Simulation summary

HSE06 + transition-state theory with a kT/h prefactor gives an N dangling bond bonded to two Si, close to the interface of Si3N4 on (001) Si (1.6 Å into the amorphous Si3N4 from interface 1, total charge +1, reaction: N-H → bare N + H in a nearby bond) (remark: one path at one site in one model; the bonds that change differ from those named; the products have a lower arrangement; a carrier stays in the bands, so the reacting atoms have another charge; not checked against measurements) a log10(k_rev/s⁻¹) with zero-point energy correction at 125 °C of 6.4 and a log10(k_rev/s⁻¹) with zero-point energy correction at 400 °C of 9.3. r²SCAN+rVV10 + transition-state theory with a kT/h prefactor gives an interfacial Ge dangling bond (Si₂Ge back-bonds) at SiO2 on unstrained Si0.25Ge0.75(001) (0.9 Å into the Si0.25Ge0.75 from interface 1, total charge 0, reaction: Ge-H + H′2 → Ge-H′ + HH′) (remark: one path at one site in one model; the products have a lower arrangement; the same calculation in HSE06 missed its lab check) a log10(k_rev/s⁻¹) with zero-point energy correction at 125 °C of -14.3 and a log10(k_rev/s⁻¹) with zero-point energy correction at 400 °C of -2.9. r²SCAN + transition-state theory with a kT/h prefactor predicts that an O_3≡Si• defect near the interface of SiO2 on the polar faces of 4H-SiC (4.6 Å into the amorphous SiO2 from interface 1, the Si face, (0001), of 4H-SiC against SiO2, total charge 0, reaction: Si-H + H2S → Si-SH + H2) (remark: one path at one site in one model; an end point may not be fully relaxed; the path dips below its end; the products have a lower arrangement; not checked against measurements) has a log10(k_rev/s⁻¹) with zero-point energy correction at 125 °C of -15.6 and a log10(k_rev/s⁻¹) with zero-point energy correction at 400 °C of -3.7. RPBE + transition-state theory with a kT/h prefactor gives a Si dangling bond (backed by two Si and one Ge) near the interface of HfO2/SiO2 on Si0.5Ge0.5(001) strained to Si (0.5 Å into the Si0.5Ge0.5 from interface 1, the upper (001) face of Si0.5Ge0.5 against SiO2, total charge 0, reaction: Si-H → bare Si + H in a nearby bond) (remark: one path at one site in one model; the products have a lower arrangement; the same calculation in HSE06 missed its lab check) a log10(k_rev/s⁻¹) with zero-point energy correction at 125 °C of 7.6 and a log10(k_rev/s⁻¹) with zero-point energy correction at 400 °C of 10.0. LC-ωPBE + transition-state theory with a kT/h prefactor predicts that model 3 of the (Si2O)≡Si• dangling bond near the Si(001)/SiO2 interface (0.7 Å into the Si from interface 2, total charge 0, reaction: Si• + H2O → Si-OH + H) (remark: one path at one site in one model; the bonds that change differ from those named; the released atom ends up bonded, not free; only one step of a longer route, starting from an intermediate; not checked against measurements) has a log10(k_rev/s⁻¹) with zero-point energy correction at 125 °C of 0.1 and a log10(k_rev/s⁻¹) with zero-point energy correction at 400 °C of 5.6. r²SCAN+rVV10 + transition-state theory with a kT/h prefactor gives a Si3≡Si• dangling bond near the Al2O3/Si(001) interface (0.9 Å into the Si from interface 1, the upper (001) face of Si against Al2O3, total charge 0, reaction: Si-H + NH3 → Si-NH2 + H2) (remark: one path at one site in one model; an end point may not be fully relaxed; more than one step, with one saddle converged; not checked against measurements) a log10(k_rev/s⁻¹) with zero-point energy correction at 125 °C of -5.7 and a log10(k_rev/s⁻¹) with zero-point energy correction at 400 °C of 2.1. HISS + transition-state theory with a kT/h prefactor gives an N vacancy near the heterointerface of Al0.25Ga0.75N grown pseudomorphically on GaN(0001) (6.0 Å into the Al0.25Ga0.75N from interface 1, the Ga face, (0001), of GaN against Al0.25Ga0.75N, total charge +1, reaction: the N vacancy + H2 → 2 H on its cations) (remark: one path at one site in one model; the H2 is bound to the site; not checked against measurements) a log10(k_rev/s⁻¹) with zero-point energy correction at 125 °C of -12.7 and a log10(k_rev/s⁻¹) with zero-point energy correction at 400 °C of -2.0. r²SCAN + transition-state theory with a kT/h prefactor predicts that a Si dangling bond (backed by three Si) near the interface of HfO2 on Si(001) (0.7 Å into the Si from interface 2, the lower (001) face of Si against HfO2, total charge 0, reaction: Si-H + NH3 → Si-NH2 + H2) (remark: one path at one site in one model; an end point may not be fully relaxed; more than one step, with one saddle converged; the products have a lower arrangement; not checked against measurements) has a log10(k_rev/s⁻¹) with zero-point energy correction at 125 °C of -2.4 and a log10(k_rev/s⁻¹) with zero-point energy correction at 400 °C of 4.1.